PoTe2 [P-3m1, #164] / r²SCAN+D4 / formation energy from the elements -0.02 eV per atom
CaAl2TaS6 [P21] / DFT-r2SCAN / formation energy from the elements -1.47 eV per atom
Ti3O5 [Cm] / r²SCAN+U / formation energy from the elements -3.22 eV per atom; vs measured: Ti3O5 (monoclinic, C2/m): formation enthalpy = -2458 kJ/mol, or -3.184 eV/atom
nickel gallium arsenide Ni3GaAs3 [P-1, #2] / r²SCAN+rVV10 / formation energy from the elements -0.27 eV per atom
lanthanum aluminum chromium nitride La2AlCr2N5 [P-1, #2] / DFT-r2SCAN / formation energy from the elements -1.16 eV per atom
MgFeGe [P4/nmm] / DFT-r2SCAN / formation energy from the elements -0.17 eV per atom
Sn3VO5 [P21/c] / DFT-r2SCAN / formation energy from the elements -1.80 eV per atom
BaTi2PdAs4 [Pbcm] / DFT-r2SCAN / formation energy from the elements -0.89 eV per atom